Task: estimate the r2SCAN + spin-orbit coupling result for holes in the valence band of half-Heusler ScRhTe (remark: The undoped crystal's own electrons and holes change the coefficient by 10 μV/K or more up to 10¹⁹ per cm³ at 900 K, and the second set's often at heavier doping and lower temperature too. Those values hang on the gap, and on giving electrons and holes the same relaxation time. r2SCAN usually makes a gap too narrow. HSE06 gives these bands a gap of 0.91 eV).
Answer: 300 K Seebeck coefficient when doped to 1e+18 carriers per cubic centimeter 416 μV/K, 300 K Seebeck coefficient when doped to 1e+19 carriers per cubic centimeter 227 μV/K, 300 K Seebeck coefficient when doped to 1e+20 carriers per cubic centimeter 90 μV/K and 300 K Seebeck coefficient when doped to 1e+21 carriers per cubic centimeter 33 μV/K